DFT results

1. breaking of the silicon-silicon bond in SiH(OH)2-SiH3 (a molecular model of silicon) by HF under aqueous conditions, 3 further explicit waters, etchant at 1 mol/L, associative path: PBE0-D3(BJ)/SMD//B3LYP-D4 (remark: this method missed its lab check) largest free energy barrier at 25 °C measured from the reactants or any preceding minimum 69.9 kJ/mol, base-10 logarithm of the per-bond Eyring rate in s⁻¹ at 25 °C and an etchant concentration of 1 mol L⁻¹ 0.5
2. the aqueous cleavage of the Ge-Ge bond of GeH(GeH3)(OH)-GeH3 (a cluster model of germanium) by F⁻, 3 further explicit waters, etchant at 1 mol/L, an alternative to the lowest path found, associative path: r2SCAN-D4/SMD//B3LYP-D4 (remark: this method missed its lab check; rough, as a constrained structure stands in for a saddle; ωB97M-V's barriers for Ge and SiGe are far above those from measured etch rates) largest free energy barrier at 25 °C measured from the reactants or any preceding minimum 112.7 kJ/mol
3. acid attack by aqueous H3O⁺ on the silicon nitride model cluster SiF3-NHSiH3 with hydrolysis of its Si–N bond, 3 further explicit waters, etchant at 1 mol/L, associative path: ωB97M-V/SMD//B3LYP-D4 (remark: this method missed its lab check; probably too high, as the hydronium must stay beside the bond; ωB97M-V's Si-N barriers are far below those from measured etch rates) largest free energy barrier at 25 °C measured from the reactants or any preceding minimum 52.9 kJ/mol, base-10 logarithm of the per-bond Eyring rate in s⁻¹ at 25 °C and an etchant concentration of 1 mol L⁻¹ 3.5, log_10 of the second-order transition-state theory rate constant per bond in M⁻¹ s⁻¹ (25 °C, dilute limit) 3.5
4. Si–O scission in SiO2 by NH2OH(aq) (attacking atom: O, cluster model: Si(OSiH3)2(OH)-OSiH3), 3 further explicit waters, etchant at 1 mol/L, associative path: LC-ωPBE-D3(BJ)/SMD//B3LYP-D4 (remark: this method missed its lab check) largest free energy barrier at 25 °C measured from the reactants or any preceding minimum 90.2 kJ/mol, base-10 logarithm of the per-bond Eyring rate in s⁻¹ at 25 °C and an etchant concentration of 1 mol L⁻¹ -3.0
5. Si–Si cleavage through H3PO4-assisted water attack on SiH2(SiH3)-SiH3 (a molecular model of silicon) in aqueous solution, 3 further explicit waters, etchant at 1 mol/L, direct path with no adduct: ωB97M-V/SMD//B3LYP-D4 (remark: this method missed its lab check) largest free energy barrier at 25 °C measured from the reactants or any preceding minimum 143.0 kJ/mol, base-10 logarithm of the per-bond Eyring rate in s⁻¹ at 25 °C and an etchant concentration of 1 mol L⁻¹ -12.3, log_10 of the second-order transition-state theory rate constant per bond in M⁻¹ s⁻¹ (25 °C, dilute limit) -12.3
6. aqueous-phase F⁻ attack that cleaves the Si–N bond of the SiN_x model cluster Si(NH2)3-N(SiH3)2, 3 further explicit waters, etchant at 1 mol/L, associative path: LC-ωPBE-D3(BJ)/SMD//B3LYP-D4 (remark: this method missed its lab check; ωB97M-V's Si-N barriers are far below those from measured etch rates) largest free energy barrier at 25 °C measured from the reactants or any preceding minimum 98.9 kJ/mol, base-10 logarithm of the per-bond Eyring rate in s⁻¹ at 25 °C and an etchant concentration of 1 mol L⁻¹ -4.5
7. wet chemical oxidation of the Si-Ge bond in SiGe (cluster model SiH3-GeH3) by aqueous H2O2, 3 further explicit waters, etchant at 1 mol/L, multistep oxidation: r2SCAN-D4/SMD//B3LYP-D4 (remark: this method missed its lab check; ωB97M-V's barriers for Ge and SiGe are far above those from measured etch rates) largest free energy barrier at 25 °C measured from the reactants or any preceding minimum 88.2 kJ/mol, base-10 logarithm of the per-bond Eyring rate in s⁻¹ at 25 °C and an etchant concentration of 1 mol L⁻¹ -2.7
8. the aqueous cleavage of the In-As bond of In(OH)2(H2O)-AsH2 (a cluster model of InAs) by H2SO4, 3 further explicit waters, etchant at 1 mol/L, its parts already together, a path on which the metal first binds the new group: ωB97M-V/SMD//B3LYP-D4 (remark: this method missed its lab check; the metal has fewer neighbors than in many solids, so may react far more easily than its film; the metal may hold too few waters; ωB97M-V's barriers on metals are below measured ones) largest free energy barrier at 25 °C measured from the reactants or any preceding minimum 94.6 kJ/mol, log10 of the Eyring rate constant per bond (s⁻¹) at 25 °C and 1 M preassociated etchant -3.8
9. HO2⁻-mediated Ge–Ge bond oxidation of the Ge model cluster Ge(OH)3–GeH3 in water, 3 further explicit waters, etchant at 1 mol/L, multistep oxidation: LC-ωPBE-D3(BJ)/SMD//B3LYP-D4 (remark: this method missed its lab check; ωB97M-V's barriers for Ge and SiGe are far above those from measured etch rates) largest free energy barrier at 25 °C measured from the reactants or any preceding minimum 101.8 kJ/mol, base-10 logarithm of the per-bond Eyring rate in s⁻¹ at 25 °C and an etchant concentration of 1 mol L⁻¹ -5.0
10. aqueous-phase scission of the titanium–oxygen bond in Ti(OH)3-OTi(OH)3 (a molecular model for TiO2) by the OH⁻ ion, 3 further explicit waters, etchant at 1 mol/L, hydrolysis: PBE0-D3(BJ)/SMD//B3LYP-D4 (remark: this method missed its lab check; the metal has fewer neighbors than in many solids, so may react far more easily than its film; the metal may hold too few waters; ωB97M-V's barriers on metals are below measured ones; forms with a further bridge, which can be much lower, were left out) largest free energy barrier at 25 °C measured from the reactants or any preceding minimum 41.7 kJ/mol, base-10 logarithm of the per-bond Eyring rate in s⁻¹ at 25 °C and an etchant concentration of 1 mol L⁻¹ 5.5
11. the aqueous cleavage of the Si-C bond of Si(CH2SiH3)2F-CH2SiH3 (a cluster model of SiC or SiCO) by F⁻, 3 further explicit waters, etchant at 1 mol/L, associative path: LC-ωPBE-D3(BJ)/SMD//B3LYP-D4 (remark: this method missed its lab check) largest free energy barrier at 25 °C measured from the reactants or any preceding minimum 178.8 kJ/mol, base-10 logarithm of the per-bond Eyring rate in s⁻¹ at 25 °C and an etchant concentration of 1 mol L⁻¹ -18.5
12. the aqueous cleavage of the Si-O bond of Si(OH)3-OAl(OH)3⁻ (a cluster model of a silicate of Al) by HF, 3 further explicit waters, etchant at 1 mol/L, an alternative to the lowest path found, associative path: r2SCAN-D4/SMD//B3LYP-D4 (remark: this method missed its lab check; the metal has fewer neighbors than in many solids, so may react far more easily than its film; the metal may hold too few waters; forms with a further bridge, which can be much lower, were left out) largest free energy barrier at 25 °C measured from the reactants or any preceding minimum 74.2 kJ/mol